- Pt$_{2}$Hf$_{2}$S$_{3}$Se$_{5}$, As dopant on a S site (site 1 of 3) in a sheet, sublattice concentration 1/9: DFT-PBEsol net magnetic moment of the simulation cell (spin only) 1 μB, maximum local spin moment 0.304 μB